## an extra H atom in amorphous TiSi, mean over cells, without zero-point energy
RPBE on rescaled r²SCAN geometries results
remark: not checked against measurements; for H in metallic glasses such barriers are mostly above the measured ones; a learned potential made the glass
per-atom permeation barrier relative to gaseous H2: 0.74 eV
Ea for diffusion: 1.05 eV